Calculated properties

When a C atom (in C2H7NSSb; bonded to 3 H and N; one of 2 alike) of the adsorbed product of the step O-Sb(NMe2)2* + H2S → O-Sb(NMe2)(SH)* + HNMe2 (earlier: Sb(NMe2)3 binds at O-H and loses NMe2 as HNMe2) on α-cristobalite SiO2(101) with 4.9 single silanols per nm² (coverage 0.61 per nm²) is calculated with r2SCAN+rVV10 (remark: the product may have lower forms), the length of the shortest carbon–hydrogen bond is 1.09 angstrom, the largest bond length d(C–H) is 1.10 angstrom, the C–N bond length is 1.47 angstrom and the height above the topmost non-hydrogen atom of the adsorbate-free surface is 2.3 angstrom.